Computed values

We ran CAM-B3LYP on Nb_Si in zinc-blende Si0.5Ge0.5 (sublattice concentration 1/27) and found that its total spin magnetic moment of the cell is 1 Bohr magnetons and its largest local spin magnetic moment μ_spin is 0.690 Bohr magnetons.

We ran r2SCAN+rVV10 on Mo_In in wurtzite indium monophosphide [P6_3mc] (sublattice concentration 1/18) and found that its total spin magnetic moment of the cell is 1 Bohr magnetons and its largest local spin magnetic moment μ_spin is 0.661 Bohr magnetons.

When a neutral Ac vacancy in Na2AcYSe4 [P2/m] (32-atom cell) is calculated with r2SCAN, the total spin magnetic moment of the cell is 3 Bohr magnetons and the largest local spin magnetic moment μ_spin is 0.402 Bohr magnetons.

When Ge_O (site 2 of 3) in theta-aluminum(III) oxide (sublattice concentration 1/36) is calculated with r2SCAN, the total spin magnetic moment of the cell is 2 Bohr magnetons and the largest local spin magnetic moment μ_spin is 0.545 Bohr magnetons.

We ran r2SCAN on neutral V_Rb (11-fold site) in CoI4Rb2 [P2_1/m] (calculated in a cell of 28 atoms) and found that its total spin magnetic moment of the cell is 13 Bohr magnetons and its largest local spin magnetic moment μ_spin is 2.550 Bohr magnetons.

When Ta_Zn in zinc telluride [P6_422] (sublattice concentration 1/12) is calculated with r2SCAN (remark: doubtful: two programs disagree under PBEsol), the total spin magnetic moment of the cell is 3 Bohr magnetons and the largest local spin magnetic moment μ_spin is 1.798 Bohr magnetons.

We ran PBEsol on Fe_Si (site 1 of 2) in keatite (silicon(IV) oxide) [P4_32_12] (sublattice concentration 1/12) and found that its total spin magnetic moment of the cell is 4 Bohr magnetons and its largest local spin magnetic moment μ_spin is 2.885 Bohr magnetons.

When a neutral Cd vacancy (site 2 of 2) in Mg3Cd2HgS6 [Cm] (36-atom cell) is calculated with LDA (remark: doubtful: the moment doesn't fit the electron count, so bands are partly filled on this k-mesh), the total spin magnetic moment of the cell is 1.569 Bohr magnetons and the largest local spin magnetic moment μ_spin is 0.196 Bohr magnetons.